DFT results

According to r²SCAN+rVV10, W5N6 (space group P63/mcm, No. 193) has a shear modulus of 247 GPa and a Young's modulus of elasticity of 604 GPa.
According to r2SCAN meta-GGA, pure-silica zeolite RHO (silicon dioxide) has a ρ of 1.45 g/cm3, a formation energy ΔEcp relative to the most competing phases of 22 meV per atom and a cohesion energy of 6.45 eV per atom. In the lab, SiO2 (amorphous, fused quartz glass) shows a density of 2.2 g/cm³ (293 K). In the lab, SiO2 (phase not stated) shows a cohesive energy of 445.8 kcal/mol, or 6.444 eV per atom (crystalline).